formula & symmetry & case & theory & lowest static frequency in the superlattice at 300 K by SCPH in a potential corrected to r2SCAN+U [cm⁻¹] & static frequency of the softest mode that doubles the cell at 300 K by SCPH in a potential corrected to r2SCAN+U [cm⁻¹] & static frequency of the lowest optical mode at Γ at 300 K by SCPH in a potential corrected to r2SCAN+U [cm⁻¹] & anharmonicity σ, with zero-point motion, at 300 K by SCPH in a potential corrected to r2SCAN+U & volume at 300 K by SCPH in a potential corrected to r2SCAN+U [Å³ per atom] & vibrational free energy at 300 K by SCPH in a potential corrected to r2SCAN+U [meV per atom] \\
\hline
Cu$_{9}$Si$_{12}$CO$_{32}$F$_{6}$ & #2 & temperature: 300 & self-consistent phonons (a learned potential corrected by r2SCAN+U+rVV10, on DFT's structure as the potential relaxed it when warm) & 54 & 54 & 68 & 0.23 & 12.64 & 66.3 \\